Computed values

[rev-vdW-DF2] GeSb2STe3 [R3m], sheet, 1 layer (remark: doubtful): ionization energy = 5.16 eV